Calculated properties

Q: What does HSE06 give for the Cs4ZnAs2(11-20) surface (R-3m) (12.3 Å thin film)?
A: The ionization potential is 2.50 eV.

Task: estimate the HSE06 result for the (110) surface of half-Heusler ZrIrAs (F-43m) (4.3 Å film) (remark: doubtful: it includes the strain energy of another functional's geometry).
Answer: surface energy γ 1.82 J m⁻²

Task: estimate the SevenNet-l3i5 (machine-learned potential) result for Ba3LaO4 (I4/mmm).
Answer: bulk modulus B_0 61 GPa

Task: estimate the SevenNet-0 (machine-learned potential) result for a P dopant on a N site (next to 2 In, 2 Sc and 2 Y) in YSc4In3N8 (C2/m) (on 1 of 16 sublattice sites).
Answer: energy of substitution 2.75 eV

Task: estimate the MGGAC result for a two-dimensional (2D) nanosheet of ruthenium triiodide (P-31m) (thickness 1 layer).
Answer: near-Fermi-level density of states (DOS, window half-width ≈ 0.2 eV) 0.481 states/eV per atom, near-E_F spin polarization -99.93 % and maximum atom-resolved spin moment 0.689 Bohr magnetons

Task: estimate the r2SCAN+SOC result for a neutral W vacancy defect (next to 2 Mo and 6 W) in W7Mo (Im-3m) (Mo-rich case, periodic cell with 32 atoms) (remark: doubtful: it includes the strain energy of another functional's geometry).
Answer: defect formation energy 3.58 eV

Task: estimate the r2SCAN result for the (001) surface of TiVGe (I4/mmm) (6.9 Å film).
Answer: vacuum work function 3.54 eV

Task: estimate the r2SCAN+SOC result for a neutral Ta-on-Ir antisite (next to 10 Ir and 2 Ta) in TaIr7 (Fm-3m) (32-atom cell, Ir-rich) (remark: doubtful).
Answer: defect formation energy 1.62 eV

Task: estimate the MS-PBEl result for Eu (P63/mmc).
Answer: magnetic moment per atom 8.09 Bohr magnetons per atom

Q: What does PBEsol give for an Ag dopant on a Cu site (site 1 of 4) in ζ-Cu10Sn3 (P6_3/m) (on 1 of 20 sublattice sites)?
A: The near-Fermi-level density of states (DOS, window half-width ≈ 0.4 eV) is 0.229 states/eV per atom.

Q: What does r2SCAN+SOC give for a neutral Ag-on-Pt antisite in Pt4Ag5 (I4/mmm) (27-atom cell, Ag-rich) (remark: doubtful: it includes the strain energy of another functional's geometry)?
A: The defect formation energy is -0.14 eV.

Task: estimate the PBEsol result for the RaAgPoF(100) surface (P4/nmm) (7.0 Å thin film).
Answer: E_vac − E_CBM 2.54 eV

Q: What does HSEsol give for a Bi dopant on a P site in copper(I) tetrathiophosphate (Pmn2_1) (on 1 of 4 sublattice sites)?
A: The computed largest energy gap near the Fermi level is 1.365 eV and the computed electronic gap between occupied and empty levels is 0.576 eV.

Task: estimate the WC result for a neutral W-on-Rh antisite (site 2 of 2) in WMoRh2 (Pmm2) (32-atom cell, from the pure elements) (remark: doubtful: it includes the strain energy of another functional's geometry).
Answer: defect formation energy 1.61 eV

Task: estimate the HSE06 result for Ca substituting for Ba (11-fold site) in Ba2SrIn (P1) (1 in 16) (remark: doubtful: this method may have relaxed the cell to another structure than the given one).
Answer: near-Fermi-level density of states (DOS, window half-width ≈ 0.4 eV) 0.899 states/eV per atom

Q: What does HSE06 give for Sb substituting for As (site 4 of 6) in BaAs2 (Pc) (1 in 24)?
A: The computed largest energy gap near the Fermi level is 0.903 eV and the computed electronic gap between occupied and empty levels is 0.903 eV.

Task: estimate the HSE06 result for the YFeF6(001) surface (Fm-3m) (8.2 Å thin film) (remark: doubtful: it includes the strain energy of another functional's geometry).
Answer: surface energy γ 0.55 J m⁻²

Task: estimate the LDA result for a two-dimensional (2D) nanosheet of CdPSe2S (C2/m) (thickness 1 layer).
Answer: E_vac − E_CBM 4.32 eV

Q: What does HSE06 give for Mn substituting for Ta in C14 TaCo2 (P63/mmc) (1 in 12)?
A: The near-Fermi-level density of states (DOS, window half-width ≈ 0.4 eV) is 0.406 states/eV per atom, the near-E_F spin polarization is 13.45 %, the net spin magnetic moment per cell is 58.69 Bohr magnetons and the maximum atom-resolved spin moment is 4.158 Bohr magnetons.

Task: estimate the PBEsol result for the Hf2NiAsP(10-10) surface (P6_3/mmc) (6.5 Å thin film).
Answer: surface energy γ 2.04 J m⁻²

As measured, Al0.5In0.5P (alloy, F-43m) has a smallest direct gap of 2.61 eV (film, 6e+17 carriers per cm³, p-type cladding layer in laser structure, photoreflectance).
Task: estimate the vdW-DF3-opt2 result for a Ge dopant on an In site in InAlP2 (I-42d) (on 1 of 8 sublattice sites).
Answer: computed largest energy gap near the Fermi level 0.850 eV and computed electronic gap between occupied and empty levels 0.000 eV

Task: estimate the PBEsol result for a Sc dopant on a Hf site in CsRbAg2HfSe4 (P2) (on 1 of 4 sublattice sites).
Answer: energy of substitution 0.50 eV

Q: What does MACE-MPA-0+D3(BJ) (machine-learned potential) give for CdGa2GeN4 (I-42m)?
A: The mean atomic volume is 12.4 A^3/atom.

Task: estimate the r2SCAN+D3(BJ) result for Y2InN (Cmcm).
Answer: formation energy -1.27 eV atom⁻¹

Task: estimate the PBEsol result for the Ti2FeIn(110) surface (P4/mmm) (4.1 Å thin film).
Answer: vacuum work function 4.33 eV

Q: What does LDA give for a (001)-oriented slab of AlSn4 (thickness ≈ 13 Å) (remark: doubtful)?
A: The near-Fermi-level density of states (DOS, window half-width ≈ 0.2 eV) is 0.488 states/eV per atom.

Task: estimate the r2SCAN result for HfIrAl5 (P4/mmm).
Answer: cell parameter a 4.185 angstrom and c lattice constant 6.713 angstrom

Task: estimate the r2SCAN result for a Se dopant on a Sc site in rocksalt scandium mononitride (on 1 of 27 sublattice sites).
Answer: energy of substitution 8.37 eV

Task: estimate the TM result for the Ag2Al(010) surface (P2_1/m) (8.9 Å thin film).
Answer: computed energy band gap 0.00 eV

Q: What does MVS give for the Hf2Ir(001) surface (I4/mmm) (5.2 Å thin film)?
A: The near-Fermi-level density of states (DOS, window half-width ≈ 0.2 eV) is 0.776 states/eV per atom.

Q: What does TM give for Ge substituting for P (site 1 of 3) in Ga6Al2N5P3 (Pm) (1 in 6) (remark: doubtful: it includes the strain energy of another functional's geometry)?
A: The energy of substitution is 1.37 eV.

Q: What does PBEsol give for Zn3Cd3SeSTe4 (Cm)?
A: The mean atomic volume is 28.3 A^3/atom.